{"formula": "Ba2Ir2Ga5", "sg": "P4/mmm", "xc": "r²SCAN", "unscreened Drude plasma energy [eV]": 2.71, "lowest bare plasma energy over all polarisations [eV]": 1.64, "lowest-energy plasmon [eV]": 0.83, "optical transparency window width ΔE above the plasmon [eV]": 0.00, "solar absorptivity of the opaque material [%]": 61, "visible light transmission (VLT) through a 10 nm film [%]": 34}
{"formula": "SnCs3Te3", "sg": "C2/c", "xc": "r2SCAN+rVV10 shifted to the HSE06 gap", "b-axis refractive index at 589 nm": 2.62, "refractive index at 589 nm for light polarized at 8° to a": 3.19, "refractive index at 589 nm nearly normal to the ab plane": 3.18}